Compound	Symmetry	Case	Method	Remark	Result
Ti at the Cu(111)/Ru(0001) coincidence interface	-	solute coverage 1 atom per 0.72 nm², 13:12 coincidence cell, 16.1° rotation, Ru strained -2.7% and -2.7%	DFT-r2SCAN	not checked against measurements; an idealized interface, with no sites tried inside the Ru; the conductor would break within itself first	free-surface segregation energy from a substitutional site in bulk Cu (negative if bound) (solute on the Ru fracture surface) -0.82 eV
otherwise H-saturated Si(110) surface	-	band of the Si-H stretch of SiH bonded to Ge and two Si (one mode per cell) at the reacting site before the step SiH2Cl* → SiH* + HCl(g) (at two bonded surface atoms (Ge-SiH2Cl and Ge-H)), 1.3 nm² supercell	DFT-PBEsol	not checked against measurements; rough, from few k-points	infrared intensity (per cell, summed over both in-plane directions) 57 km/mol
adsorbed MoO2Br on silicon-terminated MoSi2(10-11) (hexagonal polymorph)	-	-	detailed balance with unit sticking on optB88-vdW//rev-vdW-DF2	the same calculation in rev-vdW-DF2 missed its lab check on binding energies	log10 of the desorption rate constant in s⁻¹ (200 °C) -31.5; log10 of the desorption rate constant in s⁻¹ (300 °C) -22.7; log10 of the desorption rate constant in s⁻¹ (400 °C) -16.6
IrF5(a) → IrF4(a) + F(a) on the Ir(111) facet	-	-	harmonic transition-state theory on optB88-vdW//rev-vdW-DF2	the same calculation in rev-vdW-DF2 missed its lab check on barriers; further bonds break past the saddle	log10 of the forward rate constant in s⁻¹ (200 °C) 8.4; log10 of the forward rate constant in s⁻¹ (300 °C) 9.2; log10 of the forward rate constant in s⁻¹ (400 °C) 9.8; log10 of the backward rate constant in s⁻¹ (300 °C, per site at unit coverages) 5.5
hexagonal wurtzite Al0.75Sc0.25N having Be on 6.25% of its cation sites and compensating vacancies on 2.08% of its N sites	-	no applied stress, one SQS realization with cell contents Al33Sc12Be3N47	r2SCAN+rVV10	-	volume per cation site 22.37 Å³; c/a ratio 1.556; mean internal parameter u 0.3904
adsorbed H atom on the Si-terminated HfSi(210) surface (b < c < a)	-	-	optB88-vdW//rev-vdW-DF2	the same calculation in rev-vdW-DF2 missed its lab check	formation energy (against H2(g)) -0.21 eV
penetration of atomic nitrogen into the aluminum-terminated (110) surface of Al3Ta	-	N areal density 1.4 nm⁻², from the energetically preferred site in the top 2.15 Å to that 2.15–4.3 Å below the surface	r2SCAN+rVV10 on rescaled rev-vdW-DF2 geometries	not checked against measurements	overall barrier (without zero-point energy) 1.32 eV
the reaction SiH2OC(CH3)(CHC(CH3)(O))* → acac* + SiH2* on Mo(111)	-	acac: acetylacetonate	rev-vdW-DF2	the barrier may be too low, as DFT didn't follow the whole path	O-Si distance in the transition state (breaking bond) 2.88 Å; magnitude of the transition state's imaginary frequency (rigid slab) 26 cm-1; net Bader charge on the adsorbate in the transition state -1.82 e; zero-point correction to the forward barrier -0.03 eV
isolated neutral Na–Mg atom pair	-	energetically most favorable electronic state identified	scalar-relativistic r2SCAN	-	energy of the next electron configuration found above the lowest (0.1 Å apart) 0.60 eV; energy of the next electron configuration found above the lowest (0.125 Å apart) 0.71 eV; energy of the next electron configuration found above the lowest (0.25 Å apart) 0.74 eV; energy of the next electron configuration found above the lowest (0.6 Å apart) 0.14 eV; energy of the next electron configuration found above the lowest (0.8 Å apart) 0.75 eV; energy of the next electron configuration found above the lowest (0.9 Å apart) 0.46 eV
amorphous Ga-Zn-O with Ga:Zn = 1:2	-	Ga atom (bonded to 4 O; 3.42 Å from the defect) at an O vacancy holding two H (charge 0; as two H on metals; the missing O was bonded to 2 Ga and 1 Zn; nearest metals Ga at 1.8 Å, Zn at 2.0 Å, Zn at 2.5 Å, Zn at 2.6 Å and Zn at 3.5 Å)	HSE06 on r2SCAN geometries	such values missed their lab check; a learned potential made the glass; includes a lasting rearrangement of the glass	quadrupole coupling C_Q of ⁷¹Ga 12.4 MHz
isolated neutral Ge–Ir atom pair	-	lowest electronic state found, relative to the separated-atom limit	scalar-relativistic PBE0	not checked against measurements	interaction energy (0.8 Å apart) 494.0 eV; interaction energy (0.9 Å apart) 301.0 eV
SiH2CH3* → SiHCH3* + H* on the Si-terminated tetragonal WSi2(112) surface	-	-	optB88-vdW//rev-vdW-DF2	not checked against measurements	reaction energy (each species adsorbed separately) -0.32 eV
amorphous In-Ga-O with In:Ga = 1:1	-	O atom (bonded to 2 In and 1 Ga; to 3 In and 1 Ga without the defect; 3.76 Å from the defect) at interstitial H (charge +1; as a hydroxyl; nearest metals Ga at 2.4 Å, In at 2.7 Å, Ga at 2.8 Å, In at 2.9 Å and In at 3.1 Å)	DFT-r2SCAN	such values missed their lab check; a learned potential made the glass; includes a lasting rearrangement of the glass	quadrupole coupling C_Q of ¹⁷O -3.01 MHz; field-gradient asymmetry η 0.74
the reaction Ru(CH2CHCHCH2)(PhEt)* + O* → Ru(CH2CHCHCH)(PhEt)* + OH* on Ru(0001)	-	PhEt: ethylbenzene	harmonic transition-state theory on rev-vdW-DF2	this method missed its lab check on barriers	log10 of the forward rate constant in s⁻¹ (200 °C, per site at unit coverages) -1.6; log10 of the forward rate constant in s⁻¹ (300 °C, per site at unit coverages) 0.9; log10 of the forward rate constant in s⁻¹ (400 °C, per site at unit coverages) 2.7; log10 of the backward rate constant in s⁻¹ (300 °C, per site at unit coverages) -0.8
N2(a) → 2 N(a) step on a RuAl(100) slab with Al termination	-	-	rev-vdW-DF2	-	N-N distance in the transition state (breaking bond) 2.03 Å; magnitude of the transition state's imaginary frequency (rigid slab) 402 cm-1; net Bader charge on the adsorbate in the transition state -3.07 e; zero-point correction to the forward barrier -0.05 eV
HfZrO4	Pc, #7	Rh substituting for Hf, atomically ordered alloy, global-minimum geometry for each charge state q	DD-r2SCAN	not checked against measurements	relaxation volume (charge +1, Fermi level at the valence band top) 0.6 Å³; relaxation volume (charge +1, Fermi level at the conduction band bottom) 2.7 Å³
CH3C(O)O(a) → CH2C(O)O(a) + H(a) on the Co(0001) facet	-	-	optB88-vdW//rev-vdW-DF2	not checked against measurements	reaction energy (each species adsorbed separately) 0.63 eV
clean TiN(100)	-	reaction Ru(EtCp)(dmpd) → Ru(dmpd)* + EtCp* (Ru(EtCp)(dmpd) = (2,4-dimethylpentadienyl)(ethylcyclopentadienyl)ruthenium) at a full inhibitor layer of butanethiol (bound by BuSH → C4H9S* + ½ H2; 5.6 per nm²), 1.78 nm² surface unit cell	optB88-vdW//r2SCAN+rVV10	not checked against measurements; a structure isn't fully relaxed; a surface atom is drawn up, over an unknown barrier; from a constrained structure, not a true saddle; its electronic state is in doubt; the inhibitors move aside, over an unknown barrier; the reference layer relaxed to a lower form	transition-state energy (relative to the separated reactants) 7.19 eV; activation barrier (from the adsorbed state) 7.81 eV; shift of the transition-state energy by the inhibitor (inhibited less uninhibited surface, each at its best site) 7.00 eV
an isolated pair of neutral H and Cs atoms	-	lowest electronic state found, relative to the separate atoms	scalar-relativistic MP2	not checked against measurements	interaction energy (1.3 Å apart) 5.614 eV; interaction energy (1.4 Å apart) 3.675 eV; interaction energy (1.5 Å apart) 2.247 eV; interaction energy (1.6 Å apart) 1.175 eV; interaction energy (1.8 Å apart) -0.245 eV; interaction energy (2 Å apart) -1.033 eV
substitutional nitrogen impurity (N_O) in amorphous Ga2O3	-	O site originally coordinated by three Ga at 1.86, 1.89 and 1.96 Å, Fermi level at the CBM, relative to ½N2 and ½O2	HISS	a learned potential made the glass; not checked against measurements, and a related check on crystals missed; a single hole may be bound too weakly; one site in one model	formation energy (charge 0) 4.56 eV
CH3NH(ads) → CH3(ads) + NH(ads) on mixed-terminated (Co/Si) CoSi(100)	-	-	harmonic transition-state theory on rev-vdW-DF2	this method missed its lab check on barriers	log10 of the forward rate constant in s⁻¹ (200 °C) -5.2; log10 of the forward rate constant in s⁻¹ (300 °C) -1.9; log10 of the forward rate constant in s⁻¹ (400 °C) 0.4; log10 of the backward rate constant in s⁻¹ (300 °C, per site at unit coverages) -1.2
amorphous Ga-Zn-O with Ga:Zn = 1:1	-	O atom (bonded to 2 Ga and 1 Zn; to 2 Ga and 2 Zn without the defect; 3.58 Å from the defect) at interstitial H (charge -1; as a hydroxyl; nearest metals Ga at 2.4 Å, Zn at 2.4 Å, Zn at 2.7 Å, Zn at 3.1 Å and Zn at 3.2 Å)	HSE06 on r2SCAN geometries	such values missed their lab check; a learned potential made the glass; metals trap two of the electrons, and in HSE06 such forms are almost never as stable as charge +1; includes a lasting rearrangement of the glass	quadrupole coupling C_Q of ¹⁷O 4.40 MHz
amorphous In-Zn-O with In:Zn = 1:3	-	Zn atom (bonded to 4 O; 3.35 Å from the defect) (the lower in coupling of 2 such) at an O vacancy (charge +2; the missing O was bonded to 1 In and 3 Zn; nearest metals Zn at 1.7 Å, In at 2.0 Å, Zn at 2.6 Å, Zn at 3.1 Å and Zn at 3.2 Å)	LAK on r2SCAN geometries	such values missed their lab check; a learned potential made the glass	quadrupole coupling C_Q of ⁶⁷Zn 16.1 MHz
amorphous Ta2O5 with 4.7 OH per nm²	-	reaction O-H* + Ru(dmpd)2 → O-Ru(dmpd)* + Hdmpd (Ru(dmpd)2 = bis(2,4-dimethylpentadienyl)ruthenium), 1.27 nm² cell, gas at 10 Pa	transition-state theory on ωB97M-V//r2SCAN+rVV10	r2SCAN+rVV10 missed its lab check on sticking probabilities; a higher saddle may lie on the way; an upper limit; one patch of a glass that a learned potential made; the slab has a lower form	log10 of the net rate per site in s⁻¹, ignoring competing reactions (150 °C) 2.9; log10 of the net rate per site in s⁻¹, ignoring competing reactions (250 °C) 4.1; log10 of the net rate per site in s⁻¹, ignoring competing reactions (350 °C) 3.9; log10 of the net rate per site in s⁻¹, ignoring competing reactions (450 °C) 3.5